* monoclinic HfO2, Sc substituting for Hf (Sc_Hf), energetically preferred configuration in each charge state: HSE06 (remark: not checked against measurements) lowest of the three principal elastic dipole components, charge -1, Fermi level pinned to the VBM (positive = lattice dilation) -1.2 eV, middle eigenvalue of the elastic dipole tensor, charge state -1, EF at the valence band maximum (positive for lattice expansion) -1.0 eV, largest principal elastic dipole component, q = -1, Fermi level referenced to and set at the VBM (positive sign for lattice dilation) 3.6 eV